First-principles data

Crystal & Symmetry & System & Method & Result \\
\hline
ordered Hf$_{0.5}$Zr$_{0.5}$O$_2$ & P2$_1$/c, no. 14 & under biaxial strain of -1.5% in the (001) plane & PBEsol & a 5.728 Å; lattice parameter b 4.766 Å; c-axis lattice parameter 5.869 Å; volumetric mass density 7.468 g cm⁻³; mean distance to the closest neighbouring atom 2.069 Å; smallest first-neighbour distance of zirconium 2.073 Å \\
ordered Ge$_{0.75}$Si$_{0.25}$O$_2$ & P2/m, no. 10 & ε_[001] = -0.8%, uniaxial & PBE & a 4.432 Å; lattice parameter b 2.858 Å; c-axis lattice parameter 8.789 Å; volumetric mass density 5.577 g cm⁻³; mean distance to the closest neighbouring atom 1.853 Å; smallest first-neighbour distance of germanium 1.875 Å \\
K6Si2O7 & P21/c & +1.5% biaxial strain in the (100) plane & r2SCAN & a 6.424 Å; lattice parameter b 9.002 Å; c-axis lattice parameter 11.04 Å; volumetric mass density 2.578 g cm⁻³; mean distance to the closest neighbouring atom 2.059 Å; smallest first-neighbour distance of oxygen 1.630 Å \\
GeSi3 & P3m1 & -3% biaxial strain in the (0001) plane & PBE & a 3.786 Å; c-axis lattice parameter 6.513 Å; volumetric mass density 3.223 g cm⁻³; mean distance to the closest neighbouring atom 2.348 Å; smallest first-neighbour distance of germanium 2.361 Å; maximum first-shell bond length around germanium 2.429 Å \\
Sc5Al2P7 & C2/m & -2% biaxial strain in the (010) plane & r2SCAN & a 11.56 Å; lattice parameter b 5.320 Å; c-axis lattice parameter 8.092 Å; volumetric mass density 3.336 g cm⁻³; mean distance to the closest neighbouring atom 2.516 Å; smallest first-neighbour distance of phosphorus 2.437 Å \\
TaTi$_5$C$_4$Si$_2$ & P-3m1, no. 164 & - & LDA & a 3.038 Å; c-axis lattice parameter 17.54 Å; volumetric mass density 6.212 g cm⁻³; mean distance to the closest neighbouring atom 2.186 Å; smallest first-neighbour distance of tantalum 2.195 Å; maximum first-shell bond length around tantalum 2.195 Å \\
HfSi$_3$C$_2$Ge$_2$ & P3m1, no. 156 & - & PBE & a 3.224 Å; c-axis lattice parameter 13.62 Å; volumetric mass density 5.854 g cm⁻³; mean distance to the closest neighbouring atom 2.125 Å; smallest first-neighbour distance of hafnium 2.236 Å; maximum first-shell bond length around hafnium 2.236 Å \\
Cd4CBr4 & I4/mmm & - & PBE & a 4.979 Å; c-axis lattice parameter 16.33 Å; volumetric mass density 6.410 g cm⁻³; mean distance to the closest neighbouring atom 2.692 Å \\